First-principles data

Task: estimate the HSE06 ΔSCF result for a Zr atom (bonded to 1 H at 2.00 Å and 6 O at 2.06 to 2.20 Å; bonded to the added H; 1.6 Å into the orthorhombic Hf0.5Zr0.5O2 from the interface) at an O vacancy with added 2 H (charge +2; at the interface) in a stack of orthorhombic Hf0.5Zr0.5O2(100) on amorphous SiO2 (remark: atoms' shifts narrowly missed their lab check; one small model of the interface; the alloy is an ordered stand-in).
Answer: ΔE_B(Zr 3d) relative to the mean defect-free o-Hf0.5Zr0.5O2 line 0.44 eV